rhombohedral C$_{18}$H$_{6}$Ca$_{3}$O$_{12}$ (R$\bar{3}$, rhombohedral)
functional: r2SCAN+rVV10
formation energy: -1.0 eV/atom

monoclinic HfFe$_{2}$Pd$_{8}$ (C2/m, monoclinic)
functional: r²SCAN
formation energy: -0.4 eV/atom

BaLaAlO4 (P21/m)
functional: r²SCAN
formation energy: -3.3 eV/atom

monoclinic La$_{4}$BiAsSe$_{2}$ (P2/m, monoclinic)
functional: r2SCAN+rVV10
formation energy: -1.9 eV/atom

orthorhombic IrOF$_{2}$ (Pca2$_{1}$, orthorhombic)
functional: r2SCAN+rVV10
formation energy: -1.3 eV/atom

monoclinic La$_{2}$PdPtSn$_{4}$ (Pm, monoclinic)
functional: r²SCAN
formation energy: -0.9 eV/atom

tetragonal InSnBi (I4mm, tetragonal)
functional: r2SCAN+rVV10
formation energy: 0.1 eV/atom

monoclinic SrCoPoO$_{5}$ (C2/c, monoclinic)
functional: r2SCAN+U
formation energy: -1.6 eV/atom